| Compound | Symmetry | Functional | Remark | Result | experimental value |
|---|---|---|---|---|---|
| Cs2ZnI3Cl | Immm | PET-MAD-S 1.6 (machine-learned potential) | - | Voigt–Reuss–Hill shear modulus 8.51 GPa; Hill-averaged Young's modulus 21.48 GPa; polycrystalline Poisson's ratio ν (Hill average) 0.262; longitudinal sound speed in the polycrystalline material 2.460 km s⁻¹; shear sound speed (polycrystalline) 1.397 km s⁻¹; Debye temperature from elastic wave velocities 134.5 K | - |
| La$_2$LiC$_3$O$_9$F | P$\bar{6}$m2, hexagonal | GGA-PBEsol | - | Voigt–Reuss–Hill shear modulus 34.94 GPa; Hill-averaged Young's modulus 93.67 GPa; second-order elastic constant C$_{11}$ 169.2 GPa; second-order elastic constant C$_{12}$ 91.70 GPa; second-order elastic constant C$_{13}$ 45.22 GPa | - |
| YLa$_3$O$_4$Br$_2$I$_2$ | I4mm, tetragonal | SevenNet-l3i5+D3(BJ) (machine-learned potential) | - | Voigt–Reuss–Hill shear modulus 20.32 GPa; Hill-averaged Young's modulus 50.18 GPa; frequency of the highest optical mode at Γ in the computed cell 539.5 cm-1; energy of mixing ΔE$_{mix}$ (reference states: Y$_2$O$_2$BrI and La$_2$O$_2$BrI, both in space group P4mm) 5.434 meV/atom; polycrystalline Poisson's ratio ν (Hill average) 0.234 | - |
| magnesium monoxide | Pm$\bar{3}$n, cubic | r2SCAN meta-GGA | - | Voigt–Reuss–Hill shear modulus 36.30 GPa; Hill-averaged Young's modulus 97.64 GPa; second-order elastic constant C$_{11}$ 202.8 GPa; second-order elastic constant C$_{12}$ 55.93 GPa; second-order elastic constant C$_{44}$ 21.70 GPa | MgO (Fm-3m): Young's modulus = 294.7 GPa (ceramic, 298 K, density 3.506 g/cm3); MgO (periclase, Fm-3m): shear modulus = 130.3 GPa (298 K) |
| Ti$_2$RuBe | P4/mmm, tetragonal | PET-OMAD-S (machine-learned potential) | - | Voigt–Reuss–Hill shear modulus 63.28 GPa; Hill-averaged Young's modulus 167.9 GPa; frequency of the highest optical mode at Γ in the computed cell 469.4 cm-1; energy of mixing ΔE$_{mix}$ (reference states: BeTi and RuTi, both in space group Pm$\bar{3}$m) 75.17 meV/atom; polycrystalline Poisson's ratio ν (Hill average) 0.327; longitudinal sound speed in the polycrystalline material 6.234 km s⁻¹ | - |
| InSnRbCl$_6$ | P312, trigonal | HISS | - | Voigt–Reuss–Hill shear modulus 2.63 GPa; Hill-averaged Young's modulus 7.41 GPa; second-order elastic constant C$_{11}$ 24.31 GPa; second-order elastic constant C$_{12}$ 22.31 GPa; second-order elastic constant C$_{13}$ 9.11 GPa; second-order elastic constant C$_{33}$ 12.00 GPa | - |
| PbGeO4 | Pnc2 | GGA-PBEsol | - | Voigt–Reuss–Hill shear modulus 19.48 GPa; Hill-averaged Young's modulus 55.98 GPa; polycrystalline Poisson's ratio ν (Hill average) 0.437; longitudinal sound speed in the polycrystalline material 4.583 km s⁻¹; shear sound speed (polycrystalline) 1.531 km s⁻¹ | - |
| Mo$_5$W$_2$Zr | I4/mmm, tetragonal | EAM (force field) | - | Voigt–Reuss–Hill shear modulus 114.8 GPa; Hill-averaged Young's modulus 299.9 GPa; second-order elastic constant C$_{11}$ 419.5 GPa; second-order elastic constant C$_{12}$ 187.2 GPa; second-order elastic constant C$_{13}$ 181.6 GPa; second-order elastic constant C$_{33}$ 388.9 GPa | - |
| Ga$_2$In$_2$N$_3$Sb | Amm2, orthorhombic | PET-MAD-S 1.6 (machine-learned potential) | - | Voigt–Reuss–Hill shear modulus 33.60 GPa; Hill-averaged Young's modulus 89.56 GPa; polycrystalline Poisson's ratio ν (Hill average) 0.333; longitudinal sound speed in the polycrystalline material 4.570 km s⁻¹; shear sound speed (polycrystalline) 2.289 km s⁻¹; Debye temperature from elastic wave velocities 295.9 K | - |
| NiMn$_3$Fe$_2$ | C2/m, monoclinic | PET-OMat-S (machine-learned potential) | not the ground state | Voigt–Reuss–Hill shear modulus 116.5 GPa; Hill-averaged Young's modulus 264.4 GPa; polycrystalline Poisson's ratio ν (Hill average) 0.135; longitudinal sound speed in the polycrystalline material 5.639 km s⁻¹; shear sound speed (polycrystalline) 3.665 km s⁻¹; Debye temperature from elastic wave velocities 543.1 K | - |
| GaInZr₂ | P4/mmm | PET-OMat-S (machine-learned potential) | - | Voigt–Reuss–Hill shear modulus 48.40 GPa; Hill-averaged Young's modulus 124.2 GPa; second-order elastic constant C$_{11}$ 162.0 GPa; second-order elastic constant C$_{12}$ 63.75 GPa; second-order elastic constant C$_{13}$ 61.15 GPa; second-order elastic constant C$_{33}$ 165.8 GPa | - |
| PtTiSi | Pnma, orthorhombic | PET-OMAD-S (machine-learned potential) | - | Voigt–Reuss–Hill shear modulus 89.68 GPa; Hill-averaged Young's modulus 232.0 GPa; polycrystalline Poisson's ratio ν (Hill average) 0.293; longitudinal sound speed in the polycrystalline material 5.450 km s⁻¹; shear sound speed (polycrystalline) 2.948 km s⁻¹; Debye temperature from elastic wave velocities 401.3 K | - |
| ZnAg$_2$Sc$_3$ | P4/mmm, tetragonal | MACE-MPA-0 (machine-learned potential) | - | Voigt–Reuss–Hill shear modulus 34.26 GPa; Hill-averaged Young's modulus 88.06 GPa; second-order elastic constant C$_{11}$ 92.23 GPa; second-order elastic constant C$_{12}$ 54.17 GPa; second-order elastic constant C$_{13}$ 56.05 GPa; second-order elastic constant C$_{33}$ 98.54 GPa | - |
| CuPdSb$_2$ | P$\bar{3}$m1, trigonal | SevenNet-l3i5 (machine-learned potential) | - | Voigt–Reuss–Hill shear modulus 25.89 GPa; Hill-averaged Young's modulus 70.99 GPa; second-order elastic constant C$_{11}$ 120.4 GPa; second-order elastic constant C$_{12}$ 83.24 GPa; second-order elastic constant C$_{13}$ 69.70 GPa; second-order elastic constant C$_{33}$ 139.0 GPa | - |
| BaMoO4 | P21/m | GGA-PBEsol | - | Voigt–Reuss–Hill shear modulus 15.15 GPa; Hill-averaged Young's modulus 40.31 GPa; structural energy difference relative to the I41/a form 50.72 meV/atom; polycrystalline Poisson's ratio ν (Hill average) 0.330; longitudinal sound speed in the polycrystalline material 3.497 km s⁻¹ | - |
| Hg$_2$CaSr$_3$Ge$_2$ | P$\bar{4}$m2, tetragonal | GGA-PBEsol | - | Voigt–Reuss–Hill shear modulus 28.64 GPa; Hill-averaged Young's modulus 69.46 GPa; frequency of the highest optical mode at Γ in the computed cell 162.9 cm-1; energy of mixing ΔE$_{mix}$ (reference states: Sr$_2$HgGe and Ca$_2$HgGe, both in space group Fm$\bar{3}$m) 6.025 meV/atom; polycrystalline Poisson's ratio ν (Hill average) 0.213; longitudinal sound speed in the polycrystalline material 3.503 km s⁻¹ | - |
| Ga$_3$In$_3$Sb$_2$P$_4$ | Cm, monoclinic | PET-OMat-S+D3(BJ) (machine-learned potential) | - | Voigt–Reuss–Hill shear modulus 30.43 GPa; Hill-averaged Young's modulus 78.03 GPa; frequency of the highest optical mode at Γ in the computed cell 340.5 cm-1; energy of mixing ΔE$_{mix}$ (reference states: InGaP$_2$ and InGaSb$_2$, both in space group Cm) 40.83 meV/atom; polycrystalline Poisson's ratio ν (Hill average) 0.282; Vickers hardness predicted by an empirical model 4.595 GPa | - |
| W$_4$Ti | R$\bar{3}$m, rhombohedral | PET-OMat-S (machine-learned potential) | - | Voigt–Reuss–Hill shear modulus 88.12 GPa; Hill-averaged Young's modulus 236.7 GPa; second-order elastic constant C$_{11}$ 366.9 GPa; second-order elastic constant C$_{12}$ 195.1 GPa; second-order elastic constant C$_{13}$ 194.8 GPa; second-order elastic constant C$_{33}$ 362.6 GPa | - |
| V$_2$Hf$_2$CN$_2$ | Imm2, orthorhombic | PET-OMat-S (machine-learned potential) | - | Voigt–Reuss–Hill shear modulus 119.5 GPa; Hill-averaged Young's modulus 302.3 GPa; polycrystalline Poisson's ratio ν (Hill average) 0.265; longitudinal sound speed in the polycrystalline material 6.111 km s⁻¹; shear sound speed (polycrystalline) 3.453 km s⁻¹; Debye temperature from elastic wave velocities 502.1 K | - |
| YGdO$_2$F$_2$ | C2/m, monoclinic | GGA-PBEsol | - | Voigt–Reuss–Hill shear modulus 64.47 GPa; Hill-averaged Young's modulus 167.7 GPa; frequency of the highest optical mode at Γ in the computed cell 553.2 cm-1; highest spin magnetic moment among all atomic sites 6.859 μB; energy of mixing ΔE$_{mix}$ (reference states: GdOF and YOF, both in space group R$\bar{3}$m) 1.487 meV/atom; polycrystalline Poisson's ratio ν (Hill average) 0.301 | - |
| Ga$_2$In$_2$BAs$_5$ | I$\bar{4}$m2, tetragonal | GAM | - | Voigt–Reuss–Hill shear modulus 34.66 GPa; Hill-averaged Young's modulus 85.61 GPa; second-order elastic constant C$_{11}$ 101.1 GPa; second-order elastic constant C$_{12}$ 21.52 GPa; second-order elastic constant C$_{13}$ 35.49 GPa; second-order elastic constant C$_{33}$ 98.43 GPa | - |
| Ca3NF3 | Pm-3m | PET-OMAD-S (machine-learned potential) | - | Voigt–Reuss–Hill shear modulus 61.69 GPa; Hill-averaged Young's modulus 146.1 GPa; second-order elastic constant C$_{11}$ 180.2 GPa; second-order elastic constant C$_{12}$ 25.38 GPa; second-order elastic constant C$_{44}$ 52.97 GPa; polycrystalline Poisson's ratio ν (Hill average) 0.184 | - |
| Al$_5$CuY$_3$ | P$\bar{6}$2m, hexagonal | PET-MAD-S 1.6 (machine-learned potential) | - | Voigt–Reuss–Hill shear modulus 50.92 GPa; Hill-averaged Young's modulus 123.6 GPa; second-order elastic constant C$_{11}$ 126.7 GPa; second-order elastic constant C$_{12}$ 41.88 GPa; second-order elastic constant C$_{13}$ 47.92 GPa; second-order elastic constant C$_{33}$ 117.3 GPa | - |
| Al$_2$RuTi | F$\bar{4}$3m, cubic | PET-OMat-S (machine-learned potential) | - | Voigt–Reuss–Hill shear modulus 55.97 GPa; Hill-averaged Young's modulus 150.6 GPa; second-order elastic constant C$_{11}$ 185.9 GPa; second-order elastic constant C$_{12}$ 149.8 GPa; second-order elastic constant C$_{44}$ 113.7 GPa; polycrystalline Poisson's ratio ν (Hill average) 0.345 | - |
| AuMgSr$_2$ | Amm2, orthorhombic | PET-OMat-S (machine-learned potential) | - | Voigt–Reuss–Hill shear modulus 8.43 GPa; Hill-averaged Young's modulus 22.54 GPa; polycrystalline Poisson's ratio ν (Hill average) 0.337; longitudinal sound speed in the polycrystalline material 2.659 km s⁻¹; shear sound speed (polycrystalline) 1.318 km s⁻¹; Debye temperature from elastic wave velocities 136.0 K | - |
| zirconium orthogermanate | I$\bar{4}$m2, tetragonal | GGA-PBEsol | - | Voigt–Reuss–Hill shear modulus 55.09 GPa; Hill-averaged Young's modulus 150.0 GPa; second-order elastic constant C$_{11}$ 306.9 GPa; second-order elastic constant C$_{12}$ 100.5 GPa; second-order elastic constant C$_{13}$ 136.8 GPa | - |
| Cs2TeBr4I2 | C2/m | PET-OMAD-S+D3(BJ) (machine-learned potential) | - | Voigt–Reuss–Hill shear modulus 8.72 GPa; Hill-averaged Young's modulus 22.71 GPa; polycrystalline Poisson's ratio ν (Hill average) 0.303; longitudinal sound speed in the polycrystalline material 2.468 km s⁻¹; shear sound speed (polycrystalline) 1.313 km s⁻¹; Debye temperature from elastic wave velocities 133.2 K | - |
| GaPbTlF$_6$ | P3, trigonal | PET-MAD-S 1.6 (machine-learned potential) | - | Voigt–Reuss–Hill shear modulus 11.65 GPa; Hill-averaged Young's modulus 28.44 GPa; second-order elastic constant C$_{11}$ 56.03 GPa; second-order elastic constant C$_{12}$ 28.34 GPa; second-order elastic constant C$_{13}$ 7.61 GPa; second-order elastic constant C$_{33}$ 10.83 GPa | - |
| TlZnAs$_3$O$_6$ | R3, rhombohedral | GGA-PBEsol | - | Voigt–Reuss–Hill shear modulus 7.82 GPa; Hill-averaged Young's modulus 21.17 GPa; second-order elastic constant C$_{11}$ 32.44 GPa; second-order elastic constant C$_{12}$ 14.22 GPa; second-order elastic constant C$_{13}$ 21.52 GPa | - |
| InCu$_2$BSe$_4$ | I$\bar{4}$, tetragonal | SevenNet-l3i5+D3(BJ) (machine-learned potential) | - | Voigt–Reuss–Hill shear modulus 21.12 GPa; Hill-averaged Young's modulus 57.60 GPa; second-order elastic constant C$_{11}$ 89.95 GPa; second-order elastic constant C$_{12}$ 62.03 GPa; second-order elastic constant C$_{13}$ 60.26 GPa; second-order elastic constant C$_{33}$ 89.58 GPa | - |
| AuRb$_4$Br$_2$Cl | P2/m, monoclinic | GGA-PBEsol | - | Voigt–Reuss–Hill shear modulus 6.73 GPa; Hill-averaged Young's modulus 17.33 GPa; polycrystalline Poisson's ratio ν (Hill average) 0.288; longitudinal sound speed in the polycrystalline material 2.402 km s⁻¹; shear sound speed (polycrystalline) 1.311 km s⁻¹ | - |
| MgSrSb | I4/mmm, tetragonal | PET-OMat-S (machine-learned potential) | - | Voigt–Reuss–Hill shear modulus 25.50 GPa; Hill-averaged Young's modulus 62.59 GPa; second-order elastic constant C$_{11}$ 69.71 GPa; second-order elastic constant C$_{12}$ 38.30 GPa; second-order elastic constant C$_{13}$ 14.13 GPa; second-order elastic constant C$_{33}$ 73.66 GPa | - |